Simulation summary

Task: estimate the MS1 result for a neutral Va_Si center (site 2 of 4) in monoclinic Si₂Sn₃ (#8) (simulation box of 30 atoms).
Answer: density of states within about 0.4 eV of the Fermi level 0.233 states/eV per atom

Q: What does HSE06 give for a B_Ge center (site 2 of 3) in monoclinic Ge₃Sn₂ (#12) (1 in every 18 substituted)?
A: The density of states within about 0.4 eV of the Fermi level is 0.107 states/eV per atom.

Q: What does vdW-DF2 give for MgSc2Se (R-3m)?
A: The density of states within about 0.2 eV of the Fermi level is 0.802 states/eV per atom and the mean Fermi velocity is 2.761 10⁵ m/s.

Q: What does LDA give for a neutral Pt interstitial in ZrPtSe4 (C2/m) (36-atom cell, from the pure elements) (remark: doubtful: it includes the strain energy of another functional's geometry)?
A: The defect formation energy is 0.54 eV.

Q: What does HSE06 give for tetragonal AsBiIn₂ (110) (#122) (9.2 Å thick)?
A: The calculated band gap is 0.99 eV.

Q: What does r2SCAN give for monoclinic B₃V (#12)?
A: The volume is 7.7 Å³/atom.

Q: What does HSE03 give for tetragonal Cl₅Cs₂FIr (100) (#107) (14.2 Å thick) (remark: doubtful: this k-mesh is coarse for a metal)?
A: The electron affinity is 5.92 eV.

Task: estimate the LDA result for Si2CGe (C2) (remark: doubtful: the gap is so narrow that the bands may be crossed or inverted).
Answer: calculated smallest direct gap 0.110 eV

Q: What does PBEsol give for the (110) surface of Mn2ZnGa (Fm-3m) (4.1 Å film)?
A: The net moment is 1.52 μB/atom.

Q: What does PBEsol give for the (10-11) surface of Au3Ag2In3 (P63/mcm) (11.0 Å film)?
A: The surface energy is 0.90 J/m2.

Q: What does PBEsol give for a neutral Va_S center (site 2 of 3) in monoclinic PdS₈Ti₄ (#12) (simulation box of 26 atoms)?
A: The density of states within about 0.4 eV of the Fermi level is 0.456 states/eV per atom.

Q: What does GW (G0W0 from r2SCAN) give for a nanosheet of monoclinic Se₂Te (#12) (layer count 1)?
A: The calculated smallest direct gap is 3.075 eV.

Task: estimate the r2SCAN+rVV10 result for monoclinic NiO₄V (001) (#12) (12.0 Å thick).
Answer: density of states within about 0.2 eV of the Fermi level 0.178 states/eV per atom, spin polarisation near the Fermi level 86.77 % and largest spin moment on one atom 0.972 μB

Q: What does LDA give for a Pt_Pd center in a sheet of PdF₄ (palladium(IV) fluoride) (1 in every 4 substituted)?
A: The work function is 9.30 eV.

Q: What does PBEsol give for tetragonal Al₁₂AuPtSr₂ (#139)?
A: The energy of formation is -0.40 eV/atom.

Task: estimate the PBEsol result for a neutral Va_Mg center (10-fold site) in orthorhombic Mg₅SrZn₂ (#71) (simulation box of 24 atoms).
Answer: density of states within about 0.4 eV of the Fermi level 0.502 states/eV per atom

Task: estimate the WC result for a Ba_La center (6-fold site) in tetragonal La₃RuTe₂ (#139) (1 in every 15 substituted).
Answer: density of states within about 0.4 eV of the Fermi level 0.524 states/eV per atom

Q: What does LDA give for a Bi_Hf center in trigonal HfS₄V (#164) (1 in every 6 substituted)?
A: The density of states within about 0.4 eV of the Fermi level is 0.506 states/eV per atom, the spin polarisation near the Fermi level is 62.18 %, the net spin moment of the cell is 6.072 μB and the largest spin moment on one atom is 1.195 μB.

Task: estimate the HSE12 result for zinc blende ZnSe.
Answer: calculated widest gap near the Fermi level 2.750 eV and calculated gap between filled and empty levels 2.750 eV
As measured, it has a band gap of 2.6 eV (cubic).

Task: estimate the PBEsol result for a neutral Va_Pt center in tetragonal AlO₄Pt (#109) (24-atom cell, chemical potentials of the pure elements).
Answer: defect formation energy 7.91 eV

Task: estimate the PBEsol result for orthorhombic AgSe₂Y (001) (#19) (13.6 Å thick).
Answer: electron affinity 4.78 eV

Task: estimate the HSE06+D3(BJ) result for monoclinic Hf₄S₇Se (#8).
Answer: calculated band gap 1.74 eV

Task: estimate the PBEsol result for tetragonal Be₂SSe₄Zn₃ (100) (#119) (3.8 Å thick).
Answer: surface energy 0.36 J/m2

Task: estimate the PBEsol result for zinc blende tin monocarbide (#216).
Answer: volume 15.9 Å³/atom